Within scalar-relativistic MP2, a free pair of neutral krypton and cesium atoms (head-on approach along the lowest potential curve found, at the stated c.m. energy) (remark: not checked against measurements) is found to have a minimum internuclear distance at a collision energy of 1000 eV of 0.699 Å and a minimum internuclear distance at a collision energy of 3000 eV of 0.4896 Å.
Within scalar-relativistic LDA, an isolated pair of neutral Lu and Tl atoms (lowest electronic state found, head-on collision, by centre-of-mass energy) (remark: not checked against measurements) is found to have a minimum internuclear distance at a collision energy of 300 eV of 1.011 Å, a minimum internuclear distance at a collision energy of 1000 eV of 0.772 Å and a minimum internuclear distance at a collision energy of 3000 eV of 0.584 Å.
Within scalar-relativistic r²SCAN, a free pair of neutral silicon and strontium atoms (head-on approach along the lowest potential curve found, at the stated c.m. energy) (remark: not checked against measurements) is found to have a minimum internuclear distance at a collision energy of 1 eV of 2.088 Å, a minimum internuclear distance at a collision energy of 3 eV of 1.898 Å, a minimum internuclear distance at a collision energy of 10 eV of 1.604 Å, a minimum internuclear distance at a collision energy of 30 eV of 1.333 Å, a minimum internuclear distance at a collision energy of 100 eV of 1.035 Å and a minimum internuclear distance at a collision energy of 300 eV of 0.749 Å.
a free pair of neutral cesium and osmium atoms (head-on approach along the lowest potential curve found, at the stated c.m. energy) was studied in scalar-relativistic LDA (remark: not checked against measurements), where its minimum internuclear distance at a collision energy of 300 eV equals 1.016 Å, its minimum internuclear distance at a collision energy of 1000 eV equals 0.764 Å and its minimum internuclear distance at a collision energy of 3000 eV equals 0.563 Å.
Within scalar-relativistic r²SCAN, an isolated pair of neutral Zn and Xe atoms (lowest electronic state found, head-on collision, by centre-of-mass energy) (remark: not checked against measurements) is found to have a minimum internuclear distance at a collision energy of 1 eV of 2.550 Å, a minimum internuclear distance at a collision energy of 3 eV of 2.153 Å, a minimum internuclear distance at a collision energy of 10 eV of 1.760 Å, a minimum internuclear distance at a collision energy of 30 eV of 1.443 Å, a minimum internuclear distance at a collision energy of 100 eV of 1.131 Å and a minimum internuclear distance at a collision energy of 300 eV of 0.889 Å.
Within scalar-relativistic Hartree-Fock, a free pair of neutral oxygen and mercury atoms (head-on approach along the lowest potential curve found, at the stated c.m. energy) (remark: not checked against measurements) is found to have a minimum internuclear distance at a collision energy of 1 eV of 1.956 Å, a minimum internuclear distance at a collision energy of 3 eV of 1.687 Å, a minimum internuclear distance at a collision energy of 10 eV of 1.415 Å, a minimum internuclear distance at a collision energy of 30 eV of 1.182 Å, a minimum internuclear distance at a collision energy of 100 eV of 0.929 Å and a minimum internuclear distance at a collision energy of 300 eV of 0.708 Å.
Within scalar-relativistic MP2, a free pair of neutral iridium and mercury atoms (head-on approach along the lowest potential curve found, at the stated c.m. energy) (remark: not checked against measurements; lacks spin-orbit coupling, which matters here; less sure, as one determinant describes the pair poorly) is found to have a minimum internuclear distance at a collision energy of 1 eV of 2.173 Å, a minimum internuclear distance at a collision energy of 3 eV of 2.026 Å and a minimum internuclear distance at a collision energy of 100 eV of 1.285 Å.
Within scalar-relativistic LDA, a free pair of neutral beryllium and silver atoms (head-on approach along the lowest potential curve found, at the stated c.m. energy) (remark: not checked against measurements) is found to have a minimum internuclear distance at a collision energy of 1000 eV of 0.3599 Å and a minimum internuclear distance at a collision energy of 3000 eV of 0.2231 Å.
Within scalar-relativistic CCSD(T), an isolated pair of neutral Sc and Se atoms (lowest electronic state found, head-on collision, by centre-of-mass energy) (remark: not checked against measurements) is found to have a minimum internuclear distance at a collision energy of 1000 eV of 0.538 Å and a minimum internuclear distance at a collision energy of 3000 eV of 0.3727 Å.
Within scalar-relativistic r²SCAN, a free pair of neutral helium and niobium atoms (head-on approach along the lowest potential curve found, at the stated c.m. energy) (remark: not checked against measurements) is found to have a minimum internuclear distance at a collision energy of 1000 eV of 0.2592 Å and a minimum internuclear distance at a collision energy of 3000 eV of 0.1461 Å.
Within scalar-relativistic ωB97M-V, a free pair of neutral fluorine and iodine atoms (head-on approach along the lowest potential curve found, at the stated c.m. energy) (remark: not checked against measurements) is found to have a minimum internuclear distance at a collision energy of 1000 eV of 0.4891 Å and a minimum internuclear distance at a collision energy of 3000 eV of 0.3217 Å.
Within scalar-relativistic MP2, a free pair of neutral neon and phosphorus atoms (head-on approach along the lowest potential curve found, at the stated c.m. energy) (remark: not checked against measurements) is found to have a minimum internuclear distance at a collision energy of 1000 eV of 0.3496 Å and a minimum internuclear distance at a collision energy of 3000 eV of 0.2146 Å.
a free pair of neutral rubidium and ruthenium atoms (head-on approach along the lowest potential curve found, at the stated c.m. energy) was studied in scalar-relativistic CCSD(T) (remark: not checked against measurements), where its minimum internuclear distance at a collision energy of 1000 eV equals 0.654 Å and its minimum internuclear distance at a collision energy of 3000 eV equals 0.4667 Å.
Within scalar-relativistic r²SCAN, a free pair of neutral iron and rhodium atoms (head-on approach along the lowest potential curve found, at the stated c.m. energy) (remark: not checked against measurements) is found to have a minimum internuclear distance at a collision energy of 1 eV of 1.640 Å, a minimum internuclear distance at a collision energy of 3 eV of 1.571 Å, a minimum internuclear distance at a collision energy of 10 eV of 1.427 Å, a minimum internuclear distance at a collision energy of 30 eV of 1.238 Å, a minimum internuclear distance at a collision energy of 100 eV of 1.012 Å and a minimum internuclear distance at a collision energy of 300 eV of 0.804 Å.
a free pair of neutral boron and osmium atoms (head-on approach along the lowest potential curve found, at the stated c.m. energy) was studied in scalar-relativistic PBE0 (remark: not checked against measurements), where its minimum internuclear distance at a collision energy of 1000 eV equals 0.4185 Å and its minimum internuclear distance at a collision energy of 3000 eV equals 0.2738 Å.
an isolated pair of neutral F and La atoms (lowest electronic state found, head-on collision, by centre-of-mass energy) was studied in scalar-relativistic MP2 (remark: not checked against measurements), where its minimum internuclear distance at a collision energy of 1000 eV equals 0.492 Å.
Within scalar-relativistic ωB97M-V, a free pair of neutral sodium and aluminum atoms (head-on approach along the lowest potential curve found, at the stated c.m. energy) (remark: not checked against measurements) is found to have a minimum internuclear distance at a collision energy of 1 eV of 2.114 Å, a minimum internuclear distance at a collision energy of 3 eV of 1.807 Å, a minimum internuclear distance at a collision energy of 10 eV of 1.372 Å, a minimum internuclear distance at a collision energy of 30 eV of 1.050 Å, a minimum internuclear distance at a collision energy of 100 eV of 0.788 Å and a minimum internuclear distance at a collision energy of 300 eV of 0.568 Å.
a free pair of neutral fluorine and sodium atoms (head-on approach along the lowest potential curve found, at the stated c.m. energy) was studied in scalar-relativistic CCSD(T) (remark: not checked against measurements), where its minimum internuclear distance at a collision energy of 1 eV equals 1.344 Å, its minimum internuclear distance at a collision energy of 3 eV equals 1.292 Å, its minimum internuclear distance at a collision energy of 10 eV equals 1.171 Å, its minimum internuclear distance at a collision energy of 30 eV equals 0.980 Å, its minimum internuclear distance at a collision energy of 100 eV equals 0.673 Å and its minimum internuclear distance at a collision energy of 300 eV equals 0.4781 Å.
a homonuclear pair of neutral silicon atoms in isolation (head-on approach along the lowest potential curve found, at the stated c.m. energy) was studied in scalar-relativistic CCSD(T) (remark: not checked against measurements), where its minimum internuclear distance at a collision energy of 1 eV equals 1.631 Å, its minimum internuclear distance at a collision energy of 3 eV equals 1.549 Å, its minimum internuclear distance at a collision energy of 10 eV equals 1.379 Å, its minimum internuclear distance at a collision energy of 30 eV equals 1.138 Å, its minimum internuclear distance at a collision energy of 100 eV equals 0.834 Å and its minimum internuclear distance at a collision energy of 300 eV equals 0.606 Å.
Within scalar-relativistic CCSD(T), an isolated pair of neutral Mo and Ir atoms (lowest electronic state found, head-on collision, by centre-of-mass energy) (remark: not checked against measurements) is found to have a minimum internuclear distance at a collision energy of 300 eV of 0.952 Å, a minimum internuclear distance at a collision energy of 1000 eV of 0.723 Å and a minimum internuclear distance at a collision energy of 3000 eV of 0.530 Å.
a free pair of neutral ruthenium and tungsten atoms (head-on approach along the lowest potential curve found, at the stated c.m. energy) was studied in scalar-relativistic ωB97M-V (remark: not checked against measurements), where its minimum internuclear distance at a collision energy of 300 eV equals 0.941 Å, its minimum internuclear distance at a collision energy of 1000 eV equals 0.717 Å and its minimum internuclear distance at a collision energy of 3000 eV equals 0.528 Å.
a free pair of neutral oxygen and cadmium atoms (head-on approach along the lowest potential curve found, at the stated c.m. energy) was studied in scalar-relativistic ωB97M-V (remark: not checked against measurements), where its minimum internuclear distance at a collision energy of 1 eV equals 1.591 Å, its minimum internuclear distance at a collision energy of 3 eV equals 1.492 Å, its minimum internuclear distance at a collision energy of 10 eV equals 1.322 Å, its minimum internuclear distance at a collision energy of 30 eV equals 1.122 Å, its minimum internuclear distance at a collision energy of 100 eV equals 0.877 Å and its minimum internuclear distance at a collision energy of 300 eV equals 0.663 Å.
Within scalar-relativistic ωB97M-V, a free pair of neutral nickel and krypton atoms (head-on approach along the lowest potential curve found, at the stated c.m. energy) (remark: not checked against measurements) is found to have a minimum internuclear distance at a collision energy of 1000 eV of 0.582 Å and a minimum internuclear distance at a collision energy of 3000 eV of 0.4042 Å.
a free pair of neutral scandium and chromium atoms (head-on approach along the lowest potential curve found, at the stated c.m. energy) was studied in scalar-relativistic MP2 (remark: not checked against measurements; far from CCSD(T), as second order isn't enough), where its minimum internuclear distance at a collision energy of 10 eV equals 1.299 Å and its minimum internuclear distance at a collision energy of 30 eV equals 1.122 Å.
a free pair of neutral nitrogen and cadmium atoms (head-on approach along the lowest potential curve found, at the stated c.m. energy) was studied in scalar-relativistic CCSD(T) (remark: not checked against measurements), where its minimum internuclear distance at a collision energy of 1000 eV equals 0.4407 Å and its minimum internuclear distance at a collision energy of 3000 eV equals 0.2835 Å.
Within scalar-relativistic Hartree-Fock, an isolated pair of neutral Ni and As atoms (lowest electronic state found, head-on collision, by centre-of-mass energy) (remark: not checked against measurements) is found to have a minimum internuclear distance at a collision energy of 3 eV of 1.852 Å, a minimum internuclear distance at a collision energy of 10 eV of 1.538 Å, a minimum internuclear distance at a collision energy of 30 eV of 1.267 Å, a minimum internuclear distance at a collision energy of 100 eV of 1.004 Å, a minimum internuclear distance at a collision energy of 300 eV of 0.787 Å and a minimum internuclear distance at a collision energy of 1000 eV of 0.563 Å.
Within scalar-relativistic ωB97M-V, a homonuclear pair of neutral barium atoms in isolation (head-on approach along the lowest potential curve found, at the stated c.m. energy) (remark: not checked against measurements) is found to have a minimum internuclear distance at a collision energy of 1 eV of 3.005 Å, a minimum internuclear distance at a collision energy of 3 eV of 2.482 Å, a minimum internuclear distance at a collision energy of 10 eV of 2.102 Å, a minimum internuclear distance at a collision energy of 30 eV of 1.761 Å, a minimum internuclear distance at a collision energy of 100 eV of 1.385 Å and a minimum internuclear distance at a collision energy of 300 eV of 1.045 Å.
Within scalar-relativistic CCSD(T), a free pair of neutral lithium and bromine atoms (head-on approach along the lowest potential curve found, at the stated c.m. energy) (remark: not checked against measurements) is found to have a minimum internuclear distance at a collision energy of 1000 eV of 0.2847 Å.
a free pair of neutral helium and thallium atoms (head-on approach along the lowest potential curve found, at the stated c.m. energy) was studied in scalar-relativistic ωB97M-V (remark: not checked against measurements), where its minimum internuclear distance at a collision energy of 300 eV equals 0.4907 Å, its minimum internuclear distance at a collision energy of 1000 eV equals 0.3107 Å and its minimum internuclear distance at a collision energy of 3000 eV equals 0.1884 Å.
a free pair of neutral chlorine and tellurium atoms (head-on approach along the lowest potential curve found, at the stated c.m. energy) was studied in scalar-relativistic r²SCAN (remark: not checked against measurements), where its minimum internuclear distance at a collision energy of 1000 eV equals 0.589 Å and its minimum internuclear distance at a collision energy of 3000 eV equals 0.3964 Å.
Within scalar-relativistic r²SCAN, an isolated pair of neutral Ar and Mn atoms (lowest electronic state found, head-on collision, by centre-of-mass energy) (remark: not checked against measurements) is found to have a minimum internuclear distance at a collision energy of 1 eV of 2.230 Å, a minimum internuclear distance at a collision energy of 3 eV of 1.858 Å, a minimum internuclear distance at a collision energy of 10 eV of 1.528 Å, a minimum internuclear distance at a collision energy of 30 eV of 1.227 Å, a minimum internuclear distance at a collision energy of 100 eV of 0.921 Å and a minimum internuclear distance at a collision energy of 300 eV of 0.699 Å.
a free pair of neutral silicon and calcium atoms (head-on approach along the lowest potential curve found, at the stated c.m. energy) was studied in scalar-relativistic r²SCAN (remark: not checked against measurements), where its minimum internuclear distance at a collision energy of 1000 eV equals 0.4326 Å and its minimum internuclear distance at a collision energy of 3000 eV equals 0.273 Å.